First-principles data

r²SCAN run on half-Heusler LiCdAs (F-43m) finished: electron density-of-states effective mass = 0.045 m0, effective DOS N_c (T = 300 K) = 2.4e+17 per cm³, energy of the next conduction band above the lowest one = 3.13 eV, effective hole mass = 0.39 m0, hole DOS effective mass = 1.3 m0, valence band effective density of states N_v at 300 K = 3.6e+19 per cm³
r²SCAN run on trigonal ZnS (P3m1) finished: electron density-of-states effective mass = 0.20 m0, effective DOS N_c (T = 300 K) = 2.3e+18 per cm³, energy of the next conduction band above the lowest one = 0.02 eV, effective hole mass = 1.3 m0, hole DOS effective mass = 1.8 m0, valence band effective density of states N_v at 300 K = 6e+19 per cm³; vs measured: ZnS (phase not stated): hole mass 0.59 m_e
r²SCAN run on tetragonal RaCu2S2 (I4/mmm) finished: electron density-of-states effective mass = 0.60 m0, effective DOS N_c (T = 300 K) = 1.2e+19 per cm³, energy of the next conduction band above the lowest one = 0.57 eV, effective hole mass = 1.3 m0, hole DOS effective mass = 3.1 m0, valence band effective density of states N_v at 300 K = 1.4e+20 per cm³
r²SCAN+rVV10 run on rhombohedral NaNpI6 (R-3) finished: electron density-of-states effective mass = 5.0 m0, effective DOS N_c (T = 300 K) = 2.8e+20 per cm³, E(next same-spin CB) − E(lowest CB) = 0.01 eV, effective hole mass = 9.3 m0, hole DOS effective mass = 11 m0, valence band effective density of states N_v at 300 K = 8.8e+20 per cm³
r²SCAN+U run on monoclinic Sr3Co2NbO9 (C2) finished: electron density-of-states effective mass = 1.8 m0, effective DOS N_c (T = 300 K) = 6.1e+19 per cm³, E(next same-spin CB) − E(lowest CB) = 0.70 eV, effective hole mass = 0.93 m0, hole DOS effective mass = 1.7 m0, valence band effective density of states N_v at 300 K = 5.4e+19 per cm³
r²SCAN run on CaSbF5 (C2/c) finished: electron density-of-states effective mass = 5.6 m0, effective DOS N_c (T = 300 K) = 3.3e+20 per cm³, energy of the next conduction band above the lowest one = 0.67 eV, effective hole mass = 5.4 m0, hole DOS effective mass = 4.9 m0, valence band effective density of states N_v at 300 K = 2.7e+20 per cm³
r²SCAN run on Rb2Cu2CrS4 (P42/mcm) finished: electron density-of-states effective mass = 0.62 m0, effective DOS N_c (T = 300 K) = 1.2e+19 per cm³, E(next same-spin CB) − E(lowest CB) = 0.40 eV, spin splitting between the conduction band edges = 0.81 eV, effective hole mass = 1.2 m0, hole DOS effective mass = 0.89 m0
r²SCAN+rVV10 run on monoclinic Cs4HClF2 (P2/m) finished: electron density-of-states effective mass = 1.4 m0, effective DOS N_c (T = 300 K) = 4e+19 per cm³, energy of the next conduction band above the lowest one = 0.00 eV, effective hole mass = 10 m0, hole DOS effective mass = 8.9 m0, valence band effective density of states N_v at 300 K = 6.7e+20 per cm³
r²SCAN run on monoclinic TlLuP2S6 (P21) finished: electron density-of-states effective mass = 1.4 m0, effective DOS N_c (T = 300 K) = 4.1e+19 per cm³, energy of the next conduction band above the lowest one = 0.37 eV, effective hole mass = 1.5 m0, hole DOS effective mass = 2.7 m0, valence band effective density of states N_v at 300 K = 1.1e+20 per cm³
r²SCAN run on tetragonal CaGeSe2 (P4/mmm) finished: electron density-of-states effective mass = 0.33 m0, effective DOS N_c (T = 300 K) = 4.8e+18 per cm³, energy of the next conduction band above the lowest one = 0.07 eV, effective hole mass = 0.092 m0, hole DOS effective mass = 0.14 m0, valence band effective density of states N_v at 300 K = 1.3e+18 per cm³
r²SCAN run on rhombohedral Li4Sc3SbS8 (R-3m) finished: electron density-of-states effective mass = 1.4 m0, effective DOS N_c (T = 300 K) = 4e+19 per cm³, energy of the next conduction band above the lowest one = 0.00 eV, effective hole mass = 0.71 m0, hole DOS effective mass = 2.8 m0, valence band effective density of states N_v at 300 K = 1.2e+20 per cm³
r²SCAN run on orthorhombic RuAsP (Pmn21) finished: electron density-of-states effective mass = 1.4 m0, effective DOS N_c (T = 300 K) = 4.1e+19 per cm³, energy of the next conduction band above the lowest one = 0.27 eV, effective hole mass = 0.38 m0, hole DOS effective mass = 1.0 m0, valence band effective density of states N_v at 300 K = 2.5e+19 per cm³
r²SCAN run on monoclinic Na3Cr2SbS6 (C2/m) finished: electron density-of-states effective mass = 1.7 m0, effective DOS N_c (T = 300 K) = 5.4e+19 per cm³, E(next same-spin CB) − E(lowest CB) = 0.10 eV, spin splitting between the conduction band edges = 0.76 eV, effective hole mass = 2.0 m0, hole DOS effective mass = 1.2 m0
r²SCAN+rVV10 run on tetragonal CH10BN3 (I41/amd) finished: electron density-of-states effective mass = 6.9 m0, effective DOS N_c (T = 300 K) = 4.5e+20 per cm³, energy of the next conduction band above the lowest one = 0.07 eV, effective hole mass = 4.4 m0, hole DOS effective mass = 11 m0, valence band effective density of states N_v at 300 K = 9.4e+20 per cm³
r²SCAN run on 1:2 ordered perovskite Ba3MgNb2O9 finished: electron density-of-states effective mass = 1.0 m0, effective DOS N_c (T = 300 K) = 2.6e+19 per cm³, energy of the next conduction band above the lowest one = 0.09 eV, effective hole mass = 2.1 m0, hole DOS effective mass = 6.7 m0, valence band effective density of states N_v at 300 K = 4.4e+20 per cm³
r²SCAN run on anorthite (CaAl2Si2O8) (P-1) finished: electron density-of-states effective mass = 0.48 m0, effective DOS N_c (T = 300 K) = 8.2e+18 per cm³, energy of the next conduction band above the lowest one = 1.56 eV, effective hole mass = 11 m0, hole DOS effective mass = 12 m0, valence band effective density of states N_v at 300 K = 9.8e+20 per cm³